An O atom (bonded to 3 Zn; 2.99 Å from the defect) at an O vacancy (charge +2; the missing O was bonded to 1 In, 1 Ga and 1 Zn; nearest metals In at 2.2 Å, Zn at 2.7 Å, Ga at 2.8 Å, Zn at 3.0 Å and Zn at 3.2 Å) in InGaZnO4 (amorphous, low density, 5.24 g/cm³) was studied in HSE06 on r2SCAN geometries (remark: such values missed their lab check; a learned potential made the glass), where its quadrupole coupling C_Q of ¹⁷O equals 4.22 MHz.